First-principles data

When the Oᵢ–Cl_C pair in 4H-silicon carbide (4H, C(k) site, q = 0, S = 1/2, approx. Cs symmetry) is calculated with hybrid DFT (HSE06), the sum of C atomic spin populations is 0.29 electrons, the sum of Cl atomic spin populations is 0.02 electrons, the sum of O atomic spin populations is 0.00 electrons and the sum of Si atomic spin populations is 0.69 electrons.
When the Oᵢ–C_Si pair in alpha-quartz silicon dioxide (-1 charge state, S = 1/2, symmetry close to C1) is calculated with DD-PBE0 on HSE06 geometries (remark: this charge is never the stable one), the sum of C atomic spin populations is 0.00 electrons, the sum of O atomic spin populations is 1.02 electrons and the sum of Si atomic spin populations is -0.02 electrons.